Simulation summary

Ti2OF4 [Immm] | r2SCAN | volume 11.8 Å^3/atom